Computed values

TASK predicts that H interstitial close to the Si(001)/SiO₂ interface (0.6 Å deep in the amorphous SiO₂ measured from interface #1, number of Si bonds 2 for charge +1 e and 1 for charge -1 e) (remark: one site in one model; a metastable level in HSE06; its rebonding leaves an atom further out short of a bond; its depth differs with its charge; the same calculation in HSE06 missed its lab check) has an ε(+1/0) − E_VBM, Si of 0.58 eV.

HSE06 hybrid DFT gives H interstitial close to the Si(111)/Si₃N₄ interface (distance to interface 2 = 0.8 Å, in a-Si₃N₄, CN(N) = 1 at q = +1, CN(Si) = 1 at q = -1) (remark: one site in one model; the H stays a proton, with its electrons on the stack's own atoms; this method missed its lab check) an ε(+1/0) − E_VBM, Si of 0.57 eV, a separation of the Si conduction-band bottom from the +1/0 charge-state transition level, E_CBM − ε of 0.55 eV, a +1/0 CTL referenced to the VBM of amorphous Si₃N₄ of 1.89 eV, a CTL (+1/0) depth below the a-Si₃N₄ CBM of 2.56 eV, an ε(0/-1) − E_VBM, Si of 0.85 eV and a separation of the Si conduction-band bottom from the 0/-1 charge-state transition level, E_CBM − ε of 0.28 eV.

r2SCAN meta-GGA predicts that an O vacancy near the interface in Hf₀.₅Zr₀.₅O₂/SiO₂/Si(001) (0.1 Angstrom into the amorphous Hf₀.₅Zr₀.₅O₂ layer from interface 2, the first SiO₂–Hf₀.₅Zr₀.₅O₂ interface) (remark: one site in one model; the glass itself may hold the carrier; the defect moves or rebonds away from this site; includes a wider rearrangement of the stack; a lower structure may be missing; the same calculation in HSE06 missed its lab check) has an ε(+2/0) − E_VBM, Si of 0.75 eV.

HSE06 hybrid DFT gives a Si vacancy with added 2 H near the interface of HfO2/SiO2 on Si(001) (depth 3.0 Å in the Si, upper (001) face against SiO₂, interface 1) (remark: one site in one model; this method missed its lab check) an ε(0/-1) − E_VBM, Si of 0.95 eV.

r2SCAN meta-GGA gives a silicon vacancy (V_Si) in the vicinity of the Si(001)-Si₄O₅N₂ interface (3.3 Å into the Si from interface 2, at a site bonded to 4 Si) (remark: one site in one model; one charge is only metastable; includes a wider rearrangement of the stack; the carrier is trapped on other atoms nearby; its rebonding leaves an atom further out short of a bond; not converged with the cell's size; the same calculation in HSE06 missed its lab check) an ε(+2/+1) − E_VBM, Si of -0.36 eV.

HSE06 hybrid DFT gives a V_N–2F complex near the Si₂N₂O/Si(001) interface (depth in Si = 0.2 Å, relative to interface 1) (remark: one site in one model; this method missed its lab check) an ε(+2/+1) − E_VBM, Si of 0.16 eV.

HISS predicts that a Si vacancy with added H near the interface of HfO2 on Si(001) (3.1 Å into the Si from interface 1, the upper (001) face of Si against HfO2) (remark: one site in one model; the passivant doesn't stay bonded at the defect; includes a wider rearrangement of the stack; the defect moves or rebonds away from this site; its depth differs with its charge; the same calculation in HSE06 missed its lab check) has an ε(+2/+1) − E_VBM, Si of 1.02 eV, an ε(+2/0) − E_VBM, Si of 1.07 eV and an ε(+1/-1) − E_VBM, Si of 1.10 eV.

HSE06 hybrid DFT predicts that a silicon vacancy (V_Si) in the vicinity of the Si(001)-Al₂O₃ interface (0.4 Å into the Si from interface 2, the lower (001) face of Si against Al2O3, at a site bonded to 2 O + 2 Si) (remark: one site in one model; one charge is only metastable; includes a wider rearrangement of the stack; the carrier is trapped on other atoms nearby; its rebonding leaves an atom further out short of a bond; not converged with the cell's size; this method missed its lab check) has an ε(+2/+1) − E_VBM, Si of -0.37 eV, a separation of the Si conduction-band bottom from the +2/+1 charge-state transition level, E_CBM − ε of 1.50 eV, a +2/+1 CTL referenced to the VBM of amorphous Al₂O₃ of 3.06 eV, a CTL (+2/+1) depth below the a-Al₂O₃ CBM of 2.38 eV, an ε(+1/0) − E_VBM, Si of -0.25 eV and a separation of the Si conduction-band bottom from the +1/0 charge-state transition level, E_CBM − ε of 1.38 eV.